Calculated properties

We ran r²SCAN on r²SCAN+rVV10 geometries on one Kr atom in hydrogenated amorphous silicon carbonitride (SiCN:H) with 21% H (modelled as Si46N32C26H28) (at one cell's lowest site, centred 1.69 Å from the nearest atom of the undisturbed glass, closest contact Kr to H 2.55 Å) (remark: not checked against measurements; the glass is a bond-switching model; bonds of the glass change; counted from a lower form of the glass) and found that its E_sol (vs. free gas, < 0 if bound) is 0.04 eV.
We ran rev-vdW-DF2 on r²SCAN+rVV10 geometries on one HF molecule in phosphosilicate glass with one P to eight Si (modelled as Si32P4O74) (at one cell's lowest site, centred 2.23 Å from the nearest atom of the undisturbed glass, closest contact H to O 1.48 Å) (remark: not checked against measurements; the glass is a bond-switching model) and found that its E_sol (vs. free gas, < 0 if bound) is -0.55 eV.
When borosilicate glass with 4 B per 15 Si and one extra Mo atom (defect charge 0, energetically preferred site of each cell, arithmetic mean over cells) is calculated with PBEsol on r²SCAN geometries (remark: not checked against measurements; the glass is a bond-switching model), the formation energy with μ_Mo = E(bulk Mo) is 5.90 eV and the solution energy relative to a free Mo atom is -1.21 eV.
We ran optB86b-vdW on r²SCAN geometries on copper at the tantalum position in tantalum nitride (TaN) [P-6m2] (chemical potentials bounded by the elemental phases or spontaneous vacancy formation, competing compounds not considered) (remark: not checked against measurements) and found that its defect formation energy of dissolved Cu, Ta-rich chemical potentials, bulk Cu reference is 4.00 eV and its defect formation energy of dissolved Cu, N-rich chemical potentials, bulk Cu reference is 1.33 eV.
When interstitial Pb in amorphous InGaZnO4 (defect charge +3, E_F at mid-gap, mean over cells (lowest-energy site in each)) is calculated with PBEsol on r²SCAN geometries (remark: not checked against measurements; a learned potential made the glass), the formation energy with μ_Pb = E(bulk Pb) is -1.38 eV and the solution energy relative to a free Pb atom is -4.72 eV.
We ran PBEsol on r²SCAN geometries on interstitial Cu in amorphous Cu50Ta50 (relaxed from the largest voids, site-averaged) (remark: not checked against measurements; a learned potential made the glass) and found that its formation energy with μ_Cu = E(bulk Cu) is 0.53 eV and its solution energy at the saddle point of the lowest-barrier hop, relative to bulk Cu is 1.46 eV.
When interstitial Ru in amorphous Ru50Ta50 (relaxed from the largest voids, site-averaged) is calculated with PBEsol on r²SCAN geometries (remark: not checked against measurements; a learned potential made the glass), the formation energy with μ_Ru = E(bulk Ru) is 0.34 eV and the solution energy at the saddle point of the lowest-barrier hop, relative to bulk Ru is 1.46 eV.
When one N2 molecule in densified a-SiO2 (guest in the most stable position of one cell, its centre 2.97 Å from the nearest atom of the empty glass, nearest guest–host pair N–O at 2.97 Å) is calculated with r²SCAN+rVV10 (remark: not checked against measurements; the glass is a bond-switching model), the E_sol (vs. free gas, < 0 if bound) is -0.30 eV and the zero-point energy correction to the solution energy is 0.04 eV.
When interstitial B in amorphous W2N (relaxed from the largest voids, site-averaged) is calculated with PBEsol on r²SCAN geometries (remark: not checked against measurements; a learned potential made the glass; the glass settled further at some sites), the formation energy with μ_B = E(bulk B) is 0.12 eV.
We ran DD-PBE0 on r²SCAN geometries on an extra K atom in amorphous Al2SiO5 (charge +1, Fermi level at mid-gap, mean over cells' lowest sites) (remark: not checked against measurements; a learned potential made the glass) and found that its solution energy relative to a free K atom is -3.57 eV.
We ran RPBE on r²SCAN geometries on titanium at the molybdenum position in molybdenum mononitride (MoN) [Pnma] (remark: not checked against measurements; the perfect host can distort, which makes this less sure) and found that its solution energy of Ti relative to bulk Ti and bulk Mo is -2.32 eV.
When lanthanum at the titanium position in titanium disilicide (TiSi2) [Fddd] (chemical potentials bounded by the elemental phases or spontaneous vacancy formation, competing compounds not considered) is calculated with PBEsol on r²SCAN geometries (remark: not checked against measurements), the defect formation energy of dissolved La, Ti-rich chemical potentials, bulk La reference is 4.58 eV and the defect formation energy of dissolved La, Si-rich chemical potentials, bulk La reference is 2.57 eV.